Computed values

Ti2MoC2Si (P63mc), neutral Si-on-C antisite (next to 3 Mo and 3 Ti), 48-atom cell
functional: HSE06
electronic density of states near the Fermi level (within about 0.4 eV): 0.240 states/eV per atom

monoclinic W2Nb2S5Te3 (No. 8), Br_S defect (site 2 of 5), 1 in every 10 substituted
functional: r2SCAN+D3(BJ)
remark: doubtful: the cells may differ in a second way, such as a distortion that only some of them made, so their differences needn't come from the stated change
electronic density of states near the Fermi level (within about 0.4 eV): 0.340 states/eV per atom

rhombohedral Ti2SbTe2 (No. 166)
functional: r2SCAN+D3(BJ)+SOC
electronic density of states near the Fermi level (within about 0.4 eV): 0.753 states/eV per atom

Hf2Ti4In3 (C2/m), neutral Hf-on-Ti antisite (next to 1 Hf, 6 In and 5 Ti), 27-atom cell
functional: PBEsol
electronic density of states near the Fermi level (within about 0.4 eV): 1.009 states/eV per atom

cubic Co6Zr2B (No. 225), Cu_Co defect, 1 in every 24 substituted
functional: PBEsol
electronic density of states near the Fermi level (within about 0.4 eV): 0.737 states/eV per atom
spin polarization near EF: -26.40 %
total spin magnetic moment of the cell: 7.779 Bohr magnetons
largest on-site spin moment: 0.588 Bohr magnetons

orthorhombic Al3GaPd4La2 (No. 21)
functional: HSE06
electronic density of states near the Fermi level (within about 0.4 eV): 0.525 states/eV per atom

WMoC (P-3m1), neutral W vacancy, 24-atom cell
functional: PBEsol
electronic density of states near the Fermi level (within about 0.4 eV): 0.488 states/eV per atom

La2Ni3AgSi4 (P-4m2), neutral Ni vacancy (4-fold site), 30-atom cell
functional: r2SCAN
electronic density of states near the Fermi level (within about 0.4 eV): 0.434 states/eV per atom